At the r²SCAN+rVV10 level, rhombohedral LaAlO3(11-20) with a tetragonal NbAs(103) overlayer shows a d_min (film–substrate) of 2.04 angstrom and an interface dipole potential of 0.94 eV. According to r²SCAN+rVV10, rhombohedral InGaZnO4(11-20) with a tetragonal CuAl2(110) overlayer has a d_min (film–substrate) of 1.77 angstrom and an interface dipole potential of 0.55 eV. At the r²SCAN+rVV10 level, R-3m Pt2Te3(0001) on Fm-3m MgO(100) shows a d_min (film–substrate) of 3.27 angstrom and an interface dipole potential of 0.49 eV. At the r²SCAN+rVV10 level, orthorhombic ScAlN2(100) [wurtzite (11-20)] with a cubic NdB6(111) overlayer shows a d_min (film–substrate) of 1.57 angstrom and an interface dipole potential of -0.14 eV.